According to GGA-PBEsol, Ca2Mn2SbAsH2 (P2_1/m) (superlattice period 2 + 2) (remark: not the ground state) has an average nearest-neighbor distance around As (CN = 4) of 2.395 Å and an average nearest-neighbor distance around Sb (CN = 4) of 2.549 Å.